DFT results

crystal, system, method, remark, result
"SiO₂(101) (α-cristobalite, single SiOH: 4.9 nm⁻²)", "surface O atom (bonded to Si, and to Ga of the adsorbate; accepting an H bond from O; 0.3 Å below the adsorbate-free surface's top heavy atom) beside the adsorbed product of the step O-GaMe2* + O3 → O-GaMe(CH2-OOOH)* (earlier: GaMe3 binds at O-H and loses Me as CH4), coverage 0.61 per nm²", PBEsol ΔSCF on r2SCAN+rVV10 geometries, "its lab check passed, but had no case like this; the product may have lower forms", "O 1s BE (vs. E_vac of the adsorbate-free surface, one-point calibration to experiment) 536.91 eV; O 1s chemical shift referenced to the substrate's own O 1s line -1.03 eV"
(-111)-oriented monoclinic ZrO₂ after surface hydroxylation (4.5 × 10¹⁴ OH/cm² in bridging sites), "surface O atom (bonded to 3 Zr, and to Zr of the adsorbate; 0.9 Å below the adsorbate-free surface's top heavy atom) beside the adsorbed product of the step O-Zr(C5H5)(NMe2)2* + H2O → O-Zr(C5H5)(NMe2)(OH)* + HNMe2 (earlier: ZrCp(NMe2)3 binds at O-H and loses NMe2 as HNMe2), coverage 0.75 per nm²", HSE06 ΔSCF on r2SCAN+rVV10 geometries, "its lab check passed, but had no case like this; the product may have lower forms", "O 1s BE (vs. E_vac of the adsorbate-free surface, one-point calibration to experiment) 534.61 eV; O 1s chemical shift referenced to the substrate's own O 1s line -0.02 eV"
uncovered (111) face of iridium, "O atom (bonded to C, and to 2 Ir of the surface) of intact adsorbed HCHO, coverage 0.98 per nm²", RPBE ΔSCF on r2SCAN+rVV10 geometries, "at best metastable, as a reacted form is lower", "binding energy of the O 1s photoemission line (zero at the Fermi level, calibrated using one measured line) 530.63 eV"
adsorbate-free Si(100) with buckled Si-Si dimers in a p(2×2) arrangement, "O atom (bonded to 2 Si of the surface) of reacted N2O (split into N2 (with no bond to the surface) and O (on Si)), coverage 0.85 per nm²", r2SCAN ΔSCF on r2SCAN+rVV10 geometries, other products may be lower, "O 1s BE (vs. E_vac of the adsorbate-free surface, one-point calibration to experiment) 536.24 eV"
amorphous Al₂O₃ surface with OH at an areal density of 7.2 nm⁻², "surface O atom (bonded to H and 2 Al, and to Ti of the adsorbate; donating an H bond to O; 1.4 Å below the adsorbate-free surface's top heavy atom) beside intact adsorbed TiF4, coverage 0.90 per nm²", HSE06 ΔSCF on r2SCAN+rVV10 geometries, "its lab check passed, but had no case like this; one small patch, and a learned potential made the glass; the surface is metastable, as it has a lower form; partly dissociated, with a bond stretched by over 18%; a bond of the surface opens", "O 1s BE (vs. E_vac of the adsorbate-free surface, one-point calibration to experiment) 537.21 eV; O 1s chemical shift referenced to the substrate's own O 1s line 1.22 eV"
"TiN(111), with a full layer of O in the places of the next N, and H on one O in three", "surface O atom (bonded to 3 Ti; 0.1 Å below the adsorbate-free surface's top heavy atom) beside reacted NH2 (turned into NH3 (with H from the slab, with no bond to the surface)), coverage 1.08 per nm²", PBEsol ΔSCF on r2SCAN+rVV10 geometries, "its lab check passed, but had no case like this; an idealized termination; other products may be lower", "binding energy of the O 1s photoemission line (zero at the Fermi level, calibrated using one measured line) 530.15 eV"
"hydroxylated monoclinic HfO2(-111), with 2.3 terminal OH and 2.3 bridging OH per nm²", "surface O atom (bonded to 3 Hf, and to Hf of the adsorbate; 1.1 Å below the adsorbate-free surface's top heavy atom) beside intact adsorbed Hf(NMe2)4, coverage 0.76 per nm²", PBEsol ΔSCF on r2SCAN+rVV10 geometries, "its lab check passed, but had no case like this; at best metastable, as a reacted form is lower", "O 1s BE (vs. E_vac of the adsorbate-free surface, one-point calibration to experiment) 535.29 eV; O 1s chemical shift referenced to the substrate's own O 1s line -0.06 eV"
Ru(0001) surface with a 1/4 ML p(2×2) oxygen adlayer in hcp hollow sites, "O atom (bonded to H and C, and to Ru of the surface; donating an H bond to O) of intact adsorbed tBuOH, coverage 0.99 per nm²", RPBE ΔSCF on r2SCAN+rVV10 geometries, "its lab check passed, but had no case like this", "binding energy of the O 1s photoemission line (zero at the Fermi level, calibrated using one measured line) 532.55 eV"
"amorphous Si₃N₄ with NH₂ and NH surface densities of 4.3 and 4.3 nm⁻², respectively", "O atom (bonded to Ru, and to Si of the surface) of intact adsorbed RuO4, coverage 0.86 per nm²", r2SCAN ΔSCF on r2SCAN+rVV10 geometries, "its lab check passed, but had no case like this; one small patch, and a learned potential made the glass; the surface is metastable, as it has a lower form; a bond of the surface opens; less sure, as electrons probably drifted into a level that the hole pulls down", "O 1s BE (vs. E_vac of the adsorbate-free surface, one-point calibration to experiment) 534.61 eV"
"O-covered Mo(110) (0.50 ML, threefold sites, 2×1)", "O atom (in O4Ru; bonded to Ru, and to 2 Mo of the surface) of reacted RuO4 (split into O3Ru (on Mo) and O (on Mo)), coverage 0.89 per nm²", r2SCAN ΔSCF on r2SCAN+rVV10 geometries, "its lab check passed, but had no case like this; other products may be lower", "binding energy of the O 1s photoemission line (zero at the Fermi level, calibrated using one measured line) 530.08 eV"
gaseous tris(acetylacetonato)aluminium (Al(acac)3), "O atom (bonded to C and Al; one of 6 alike), isolated molecule", HSE06 ΔSCF on r2SCAN+rVV10 geometries, "its lab check passed, but lacked some of these elements", vacuum-referenced O 1s core-level binding energy calibrated against one experimental peak 536.74 eV; oxygen 1s core-electron binding energy shift (ΔCEBE) from O bonded to 2 H in gaseous H₂O -3.16 eV
amorphous HfO2 between Pt(111) electrodes, O atom (bonded to 3 Hf at 2.08 to 2.53 Å and 1 Pt at 2.12 Å; 2.2 Å into the amorphous HfO2 from the electrode's outer plane) in a stack, r2SCAN ΔSCF, "atoms' shifts narrowly missed their lab check; one small model of the interface; the stack has a lower, rebuilt form; the oxide's binding energies are probably too high", "oxygen 1s photoelectron binding energy E_b below the Fermi level, calibrated to one experimental reference line 529.40 eV"
"bare tetragonal SrTiO3(001), SrO-ended", -, HSE06 ΔSCF on r2SCAN+rVV10 geometries, "its lab check passed, but had no case like this; the real surface's full reconstruction is left out", interior O 1s XPS peak position (ca. 4 Å deep) on a vacuum-referenced binding-energy scale calibrated with one measured line 531.41 eV